DFT results

When the Ag_{Y}^{×} defect (site 1 of 2) in Ag1 Na1 Se4 Y2 [P2/m] (32-atom cell, from the pure elements) is calculated with PET-OMat-S (machine-learned potential), the formation energy E_f is 5.3 eV.
We ran DFT (PBEsol) on a (11-20) slab of Ag1 As2 Au1 Ca2 [P-6m2] (8.8 Å film) and found that its calculated band gap Eg is 0.4 eV.
We ran DFT (PBEsol) on Zn substituting for Al (site 2 of 2) in KAlS2 [C2] (1 in 8) and found that its total spin magnetic moment of the cell is 0.983 Bohr magnetons and its largest local spin magnetic moment μ_spin is 0.187 Bohr magnetons.
We ran mTASK on the Cd_{Sr} defect in scheelite-type SrMoO4 (1 in 4) and found that its calculated maximum gap around the Fermi energy is 4.428 eV and its calculated E_LUMO − E_HOMO is 4.428 eV.
When the Al_{V} defect in tetragonal zircon BiVO4 [I41/amd] (1 in 6) is calculated with r2SCAN meta-GGA, the substitutional energy is 3.7 eV.
When Ga2 Ge1 Pd8 [Immm] is calculated with PET-OMAD-S (machine-learned potential), the arithmetic mean of the Voigt and Reuss shear moduli is 46.69 GPa, the modulus of elasticity (Hill average) is 127.9 GPa, the Poisson's ratio from the Hill-averaged bulk and shear moduli is 0.370, the longitudinal acoustic velocity (polycrystalline average) is 4.553 km/s, the transverse sound velocity vt of the polycrystalline aggregate is 2.068 km/s and the θD^el is 283.3 K.
When the V_{Hg}^{×} defect (site 3 of 5) in Hg5 Mg1 Se1 Te5 [P1] (36-atom cell) is calculated with HSE06 hybrid DFT, the calculated maximum gap around the Fermi energy is 0.396 eV and the calculated E_LUMO − E_HOMO is 0.000 eV.
When Ca1 O8 P2 Zr1 [C2/m] is calculated with r2SCAN meta-GGA, the arithmetic mean of the Voigt and Reuss shear moduli is 47.71 GPa, the modulus of elasticity (Hill average) is 117.0 GPa, the Poisson's ratio from the Hill-averaged bulk and shear moduli is 0.226, the longitudinal acoustic velocity (polycrystalline average) is 6.318 km/s, the transverse sound velocity vt of the polycrystalline aggregate is 3.758 km/s and the θD^el is 524.7 K.
We ran PET-OMat-S (machine-learned potential) on the V_{Zn}^{×} defect (site 3 of 3) in Au1 Sr4 Zn3 [Pmm2] (32-atom cell, from the pure elements) and found that its formation energy E_f is 0.7 eV.
We ran HSE06 hybrid DFT on a (101) slab of Pt5 Ta4 Zn1 [P4/mmm] (5.6 Å film) (remark: doubtful: it includes the strain energy of another functional's geometry) and found that its E_surf is 2.5 J/m2.
When Co8 Fe1 Ni3 [P-31m] is calculated with DFT (PBEsol), the magnetic moment is 1.4 μ_B/atom.
We ran DFT-LDA on HfV8Mo3 [P3m1] and found that its near-Fermi-level density of states (DOS, window half-width ≈ 0.4 eV) is 0.887 states/eV per atom.
We ran PBEsol+DMFT on Cr1 La2 O6 Zn1 [R-3] and found that its largest local d moment surviving at long times in the paramagnet is 1.959 Bohr magnetons and its maximum instantaneous local moment of a d shell is 2.299 Bohr magnetons.
When a (11-20) slab of Cu2 Pt1 Rh1 [R3m] (8.0 Å film) is calculated with HSE06 hybrid DFT (remark: doubtful), the near-Fermi-level density of states (DOS, window half-width ≈ 0.2 eV) is 0.601 states/eV per atom.
We ran DFT-LDA on the (010) surface of SnZrS3 [Pnma] (7.4 Å film) (remark: doubtful: it includes the strain energy of another functional's geometry) and found that its E_surf is 0.6 J/m2.
When the V_{Ba}^{×} defect (12-fold site) in Ba3 In2 O5 Se1 [P4/mmm] (33-atom cell, from the pure elements) is calculated with vdW-DF3-opt2 (remark: doubtful: it includes the strain energy of another functional's geometry), the formation energy E_f is 7.7 eV.
We ran DD-r2SCANH on the S_{O} defect (next to 1 H and 1 P) in ferroelectric RDP (RbH2PO4) (1 in 16) and found that its calculated maximum gap around the Fermi energy is 8.135 eV and its calculated E_LUMO − E_HOMO is 8.135 eV.
When the Ge_{Al} defect (next to 2 Al) in Al3 Cu1 Y3 [P-1] (1 in 12) is calculated with DFT (PBEsol), the near-Fermi-level density of states (DOS, window half-width ≈ 0.4 eV) is 0.832 states/eV per atom.
We ran DFT (PBEsol) on Br3 Cs1 In1 [P-1] and found that its bulk modulus is 9 GPa.
We ran DFT (PBEsol) on the V_{Cu}^{×} defect (next to 1 Cu and 2 Si) in Cu4 Si2 Y3 [C2/m] (27-atom cell, from the pure elements) and found that its formation energy E_f is 1.4 eV.
When In2 Ir1 Mg4 Ni1 [P-6m2] is calculated with r2SCAN meta-GGA, the a-axis length is 4.561 Å and the length of lattice vector c is 8.386 Å.
When HfZr3Sb2P2 [P3m1] is calculated with r2SCAN meta-GGA, the ΔHf is -1.2 eV per atom.
We ran DFT (PBEsol) on a (110) slab of Ni3 Y2 [Cmce] (6.6 Å film) and found that its vacuum work function is 3.4 eV.
We ran DFT (PBEsol) on Ca1 In2 Ir2 [Fmmm] and found that its average volume per atom is 21 A^3/atom.